Calculated properties

1. c-In2O3, N substituting for O next to N substituting for O, q = +1, point group C2: HSE06 at r2SCAN's lattice bond length N-N (at the defect) 1.396 Å
2. fluorinated monoclinic HfO2(001) surface with 7.6 bridging F atoms per nm², N atom (bonded to N) of intact adsorbed N2, adsorbate coverage of 0.95 per nm²: r2SCAN+rVV10 (remark: one of several forms of this termination; the surface is metastable, as it has a lower form) bond length N-N 1.09 Å, height above the adsorbate-free surface's top heavy atom 2.2 Å